Computed values

## CH3O-covered Ni/Si-terminated NiSi(111), simulation cell of 1.16 nm² in the surface plane
RPBE//rev-vdW-DF2 results
remark: not checked against measurements; the surface itself rearranges
ΔE_f per adsorbate at θ = 8.6 nm⁻² (ref. CH4(g), H2O(g), H2(g)): 1.04 eV

## gas-phase reaction SiH4 + HCl → SiH3Cl + H2
PBE0-D3(BJ)//ωB97X-D3(BJ) results
298 K reaction enthalpy: -73.2 kJ mol⁻¹